Computed values

Ti2InN (space group P63/mmc) by DFT (LDA) => computed energy band gap 0.00 eV [observed: band gap = 0 eV (Cr2AlC type, a metal, no gap)]
rhombohedral Ge4SiC5 (space group #160) by LAK => computed energy band gap 0.00 eV